{"compound": "In2O3 in the amorphous state", "system": "O atom (bonded to 3 In; 1.99 Å from the defect) at interstitial H (charge +1; as a hydroxyl; nearest metals In at 2.7 Å, In at 2.8 Å, In at 3.1 Å, In at 3.2 Å and In at 3.2 Å)", "method": "r²SCAN", "remark": "not checked against measurements; a learned potential made the glass; includes a lasting rearrangement of the glass; without the cell's charged background, about 0.2 eV higher per unit of positive charge; with the core hole its sign may differ", "initial-state O 1s binding-energy shift (relative to its element's mean in the defect-free film) [eV]": 0.00, "initial-state O 1s binding-energy shift (relative to the same atom without the defect) [eV]": 0.41}
{"compound": "regular Al-O bond near the interface of amorphous Al2O3 on β-Ga2O3(-201)", "system": "1.7 Å into the amorphous Al2O3 from interface 1, total charge 0, reaction: among the atoms of Al-O + H2, a step that breaks Al-O and forms Al-H", "method": "HSE", "remark": "one path at one site in one model; an end point may not be fully relaxed; the path dips below its start; not checked against measurements", "reaction energy (final less initial state) [eV]": -0.23}
{"compound": "cubic Nb", "space_group": "Im-3m", "system": "free-standing (100) slab, 1.83 nm thick,, 11-atomic-layer-thick film", "method": "PBEsol + non-self-consistent spin-orbit coupling on rescaled r²SCAN geometries", "density of states at the Fermi level [states/(eV atom)]": 1.12}
{"compound": "diamond (C)", "system": "aluminum-boron pair (Al(C)–B(C)), lowest-energy configuration for each charge state", "method": "HSE", "change in formation energy at a hydrostatic volume change of -1.5% (charge 0) [meV]": 471, "change in formation energy at a hydrostatic volume change of +1.5% (charge 0) [meV]": -466, "change in formation energy at -2% biaxial strain in the (001) plane in the most favourable orientation (charge 0) [meV]": 1048, "change in formation energy at +2% biaxial strain in the (001) plane in the most favourable orientation (charge 0) [meV]": -1140, "change in formation energy at -1% strain under uniaxial stress along [110] in the most favourable orientation (charge 0) [meV]": 193, "change in formation energy at +1% strain under uniaxial stress along [110] in the most favourable orientation (charge 0) [meV]": -335}
{"compound": "dissociative electron attachment to gas-phase BH(NH3) giving B(NH3)⁻ (a weakly bound complex of fragments) + H", "method": "CCSD(T)//ωB97X-D3(BJ)", "remark": "not checked against measurements; a ground state's spin is unsure; spin-contaminated", "thermochemical threshold energy at 0 K [eV]": -0.12}
{"compound": "MIM structure with a monoclinic HfO2(010) dielectric and TiN(001) electrodes", "system": "Hf atom (bonded to 5 O at 2.00 to 2.13 Å and 2 N at 2.19 to 2.62 Å; bonded to the added N; 2.7 Å into the monoclinic HfO2(010) from the electrode's outer plane) at interstitial N (2.1 Å into the monoclinic HfO2(010) from the electrode's outer plane) in a stack", "method": "PBEsol ΔSCF on r²SCAN geometries", "remark": "atoms' shifts narrowly missed their lab check; one small model of the interface; the stack has a lower, rebuilt form; includes a wider rearrangement of the stack; atoms move off their sites; without the defect, a final state screened by an electron from the metal, up to 1 eV under the poorly screened one; a final state screened by an electron from the metal, up to 1 eV under the poorly screened one; the frozen core made Hf's shifts 21% too large in test molecules", "core-level Hf 4f binding-energy shift (relative to the same atom without the defect) [eV]": 0.08, "initial-state part of the Hf 4f shift (relative to the same atom without the defect) [eV]": -0.34, "final-state (screening) part of the Hf 4f shift (relative to the same atom without the defect) [eV]": 0.42}
{"compound": "β-Ga2O3", "space_group": "C2/m", "system": "Zn on Ga's site, charge 0, spin 1/2, on the Ga site with 4 O at a mean 1.84 Å, about Cs symmetry, nucleus: Ga with 6 O at 1.94 to 2.09 Å, 3.71 Å from the atom with the most spin", "method": "r²SCAN on HSE06 geometries", "quadrupole coupling eQVzz/h of ⁶⁹Ga [MHz]": 13.0, "net spin on the atom (in its Voronoi cell) [electrons]": 0.000}
{"compound": "amorphous TiO2 surface bearing 4.1 OH groups per nm²", "system": "reaction O-[C4H12NSi]* + MoO2Cl2 → O-MoOCl2(O[C4H12NSi])* at a full inhibitor layer of bis(dimethylamino)dimethylsilane (bound by SiMe2(NMe2)2 + H* → SiC4H12N* + C2H7N; 2.0 per nm²), surface cell area 1.46 nm², p = 10 Pa", "method": "transition-state theory on optB88-vdW//r²SCAN+rVV10", "remark": "not checked against measurements; one patch of a glass that a learned potential made; with estimated vibrations", "log10 of the rate constant of the reaction from the adsorbed state in s⁻¹ (400 °C)": 4.2}
{"compound": "titanium adatom on free-standing single-layer 1T-SnSe2", "method": "rev-vdW-DF2", "remark": "depends on the cell's size; the same atoms are lower as another defect; not checked against measurements", "formation energy when neutral (from hcp Ti) [eV]": -1.26}
{"compound": "InGaZnO4 in the amorphous state", "system": "Zn atom (bonded to 3 O; to 4 O without the defect; 2.28 Å from the defect) at an O vacancy (charge 0; the missing O was bonded to 2 Ga and 2 Zn; nearest metals Ga at 1.4 Å, Zn at 1.6 Å, Zn at 2.3 Å, Ga at 2.4 Å and Zn at 3.5 Å)", "method": "r²SCAN", "remark": "such values missed their lab check; a learned potential made the glass", "quadrupole coupling C_Q of ⁶⁷Zn [MHz]": 49.2, "field-gradient asymmetry η": 0.61}
{"compound": "gas-phase reaction In(NHtBu)3 → In(NH2)(NHtBu)2 + Me2C=CH2", "method": "transition-state theory on ωB97M-V//PBE0-D3(BJ)", "remark": "not checked against measurements", "log10 of the high-pressure rate constant in s⁻¹ (200 °C)": -16.0, "log10 of the high-pressure rate constant in s⁻¹ (300 °C)": -10.9, "log10 of the high-pressure rate constant in s⁻¹ (400 °C)": -7.3}
{"compound": "SiO2 on 4H-SiC(11-20)", "system": "Si atom (bonded to 4 O at 1.58 to 1.62 Å; 3.8 Å from the defect's centre; 3.3 Å into the amorphous SiO2 from the interface) at interstitial C (charge +2; 3.9 Å into the amorphous SiO2 from the interface) in a stack", "method": "PBEsol ΔSCF on HSE06 geometries", "remark": "atoms' shifts narrowly missed their lab check; one small model of the interface; includes a wider rearrangement of the stack; not converged with the cell's size; the frozen core made Si's shifts 12% too large in test molecules; includes this model's interface dipole", "core-level Si 2p binding-energy shift (relative to the mean line inside the 4H-SiC without the defect) [eV]": 2.46, "initial-state part of the Si 2p shift (relative to the mean line inside the 4H-SiC without the defect) [eV]": 1.01, "final-state (screening) part of the Si 2p shift (relative to the mean line inside the 4H-SiC without the defect) [eV]": 1.45}
{"compound": "amorphous Ga-Zn-O with Ga:Zn = 5:1", "system": "Ga atom (neighbours O at 1.82, 1.84, 1.84 and 1.90 Å; H at 2.16 Å; nearest metal Ga at 2.93 Å; 2.16 Å from the defect) at interstitial H (charge 0; as H on metal; nearest metals Zn at 1.9 Å, Ga at 2.2 Å, Ga at 2.8 Å, Ga at 2.9 Å and Ga at 3.0 Å)", "method": "r²SCAN", "remark": "a learned potential made the glass; this method's Ga and In couplings were 30 to 70% too small in two measured radicals; the isotropic part lacks core polarization; this form is never the stable one in HSE06", "isotropic ⁶⁹Ga hyperfine coupling [MHz]": -96.0, "principal ⁶⁹Ga hyperfine value (smallest in size) [MHz]": -85.0, "principal ⁶⁹Ga hyperfine value (middle in size) [MHz]": -101, "principal ⁶⁹Ga hyperfine value (largest in size) [MHz]": -103}
{"compound": "amorphous In-Ga-Zn-O (In:Ga:Zn = 2:3:1)", "system": "Ga atom (bonded to 4 O and 1 H; to 4 O without the defect; 1.83 Å from the defect) at interstitial H (charge -1; as H on metal; nearest metals In at 1.8 Å, Ga at 1.8 Å, Zn at 2.8 Å, Ga at 3.0 Å and In at 3.1 Å)", "method": "HSE06 on r²SCAN geometries", "remark": "such values missed their lab check; a learned potential made the glass; usually not the lowest form at this charge; the sign means little, as η is near 1", "quadrupole coupling C_Q of ⁷¹Ga [MHz]": -20.1}
{"compound": "chromium atom replacing molybdenum in a free-standing MoSi2N4 monolayer", "method": "HSE", "remark": "such sites, shapes and spins missed their lab check", "net spin moment (charge +1) [μB]": 1, "distance from the Cr atom to its nearest neighbour, N (charge +1) [Å]": 2.02, "Bader charge of the Cr atom (charge +1) [e]": 1.55, "net spin moment (charge 0) [μB]": 0.0, "distance from the Cr atom to its nearest neighbour, N (charge 0) [Å]": 2.02, "Bader charge of the Cr atom (charge 0) [e]": 1.52}
{"compound": "CoSi2", "system": "B step (close-packed, with a triangular microfacet) on the (111) surface, fluorite structure, unreconstructed, terrace ending in a whole Si-Co-Si layer, one layer high, from the vicinal (553) surface with terraces 14.1 Å wide, lowest-energy edge termination in PBEsol at midway chemical potentials, whose least coordinated atom is Co with 6 neighbours, stoichiometric", "method": "GGA-PBEsol", "remark": "rough, as it depends on the slab's thickness; such dipoles came out smaller than the few measured ones", "step dipole moment per period (positive if it lowers the work function) [D]": 0.135}
{"compound": "CHC adlayer on the Al-terminated γ-TiAl(110) surface", "system": "1.37 nm² surface supercell", "method": "r²SCAN+rVV10//rev-vdW-DF2", "remark": "not checked against measurements; the slab's lower magnetic state isn't used", "mean formation energy per adsorbate (0.7 per nm², against CH4(g) and H2(g)) [eV]": 2.32, "mean formation energy per adsorbate (2.9 per nm², against CH4(g) and H2(g)) [eV]": 2.33, "mean formation energy per adsorbate (4.4 per nm², against CH4(g) and H2(g)) [eV]": 2.53, "mean formation energy per adsorbate (5.8 per nm², against CH4(g) and H2(g)) [eV]": 2.70, "mean formation energy per adsorbate (7.3 per nm², against CH4(g) and H2(g)) [eV]": 2.95}
{"compound": "gaseous TiCp2Cl2⁺", "system": "doublet, cation of: dichlorobis(cyclopentadienyl)titanium", "method": "ωB97X-D3(BJ)", "Cp-Ti-Cp angle [degrees]": 125}
{"compound": "AlN:Sc (29.2 cat%), layered hexagonal structure with the layers fixed flat", "system": "σ = 0, single SQS configuration, Al34Sc14N48", "method": "r²SCAN", "lattice constant a [Å]": 3.414, "lattice constant c [Å]": 4.276}
{"compound": "BaAu2Sb2", "space_group": "P21/m", "system": "r2SCAN structure, axes b < a < c", "method": "HSE06 + Boltzmann transport with a constant mean free path", "remark": "the same calculation in r2SCAN missed its lab check; without dispersion, so weakly bound layers or chains may lie too far apart; so anisotropic that a polycrystal's value can lie far from the mean", "apparent carrier density from the size of the mean Hall coefficient at 295 K [×10²² cm⁻³]": 1.63, "Hall mobility at 295 K per nm of mean free path [cm²/(V s)]": 1.63}
{"compound": "O-precovered Ru(0001) (0.25 ML, hcp sites, 2×2)", "system": "O atom (in CO; bonded to C) of reacted Cr(CO)6 (split into C5CrO5 (on Ru) and CO (on Ru)), adsorbate coverage of 0.99 per nm²", "method": "r²SCAN+rVV10", "remark": "other products may be lower", "bond length O-C [Å]": 1.15, "height above the adsorbate-free surface's top heavy atom [Å]": 1.8}
{"compound": "bare W(110) surface", "system": "reacted HCl (split into Cl (on W) and H (on W)), adsorbate coverage of 0.88 per nm²", "method": "r²SCAN on r²SCAN+rVV10 geometries", "remark": "other products may be lower", "work function with the adsorbate [eV]": 4.74}
{"compound": "GaN (wurtzite), Sc content 33.3% of cation sites", "system": "(0001) epitaxial film, biaxial strain of 0%, alloy modelled by one Ga32Sc16N48 SQS, spatially uniform P reversal passing through hexagonal BN-like layers", "method": "DFT-LDA", "spontaneous polarization (half the charge switched along c) [μC/cm²]": 118.6}
{"compound": "Al in place of one Ru atom 0.2 Å below the Ru/Si-terminated CsCl-type RuSi(110) surface", "method": "rev-vdW-DF2", "remark": "this method missed its lab check on pure metals", "substitution energy (Al taken from solid Al, Ru returned to solid Ru) [eV]": 0.82, "segregation energy (from the like site 4.2 Å deep, negative if this site is favored) [eV]": -1.47}